compound  space group  system  theory  remark  result
cadmium diphosphide  Pna2$_1$, #33  V$_{P}^{×}$ center (site 1 of 2), 24-atom cell  DFT (PBEsol)  doubtful: the moment doesn't fit the electron count, so bands are partly filled on this k-mesh  net spin moment of the cell 0.637 μB; largest spin moment on one atom 0.088 μB
(100)-oriented FeB-type hafnium monosilicide surface  Pnma, #62  10.3 Å film  DFT (PBEsol)  -  density of states within about 0.2 eV of the Fermi level 0.466 states/eV per atom